Calculated properties

O vacancy near the SiO2/4H-SiC(1-100) interface, 4.6 Å from interface 2 in a-SiO2, coordinated by 2 Si by hybrid DFT (HSE06) (remark: one site in one model; not converged with the cell's size; this method missed its lab check) => trap energy ET − EV for the +2/+1 transition, with EV of 4H-SiC 1.74 eV, E_CBM − ε(+2/+1) in 4H-SiC 1.40 eV, +2/+1 trap level above the valence band edge of amorphous SiO2 4.11 eV, separation between the amorphous SiO2 conduction-band edge and the +2/+1 trap level, EC − Et 3.36 eV